DFT results

formula, space group, system, theory, remark, result
Ga2BAs3, #119, -1.5% biaxial strain in the (001) plane, GGA-PBEsol, -, energy difference ΔE with respect to the unstrained lattice 4.638 meV/atom; average in-plane stress (tensile positive) -2.416 GPa
SnHf2Se6, #164, "+1.5% biaxial strain in the (0001) plane, other dimensions held", rVV10, without LO-TO splitting, highest optical phonon frequency at Γ 237 cm^-1